Simulation summary

GeSi3 (R3m, no. 160), point defect Sb_Ge, 1 out of 7 by DFT-PBEsol => lattice constant a 3.891 Å, lattice constant c 19.14 Å, mean distance from the doped site to its 4 nearest neighbours 2.573 Å, change in volume per atom 1.361 %